MgCdSc8Zr2 [I4/mmm]
functional: DFT (LDA)
remark: doubtful: it includes the strain energy of another functional's geometry
E_mix (ref. MgSc4Zr and CdSc4Zr, both P4/mmm): -5.676 meV/atom